{"compound": "monoclinic ZrO2", "space_group": "P21/c", "system": "Au on Zr's site", "method": "r²SCAN", "closest gold–oxygen distance, charge state -1 [Å]": 1.96, "off-center distance of the Au dopant, charge state -1 [Å]": 0.77}
{"compound": "ZrSiO4", "space_group": "No. 141", "system": "Au replacing Si (Au_Si)", "method": "DD-RSH-CAM", "closest gold–oxygen distance, charge state +1 [Å]": 1.84, "off-center distance of the Au dopant, charge state +1 [Å]": 0.09, "closest gold–oxygen distance, charge state 0 [Å]": 1.87, "off-center distance of the Au dopant, charge state 0 [Å]": 0.43, "closest gold–oxygen distance, charge state -1 [Å]": 1.94, "off-center distance of the Au dopant, charge state -1 [Å]": 0.00}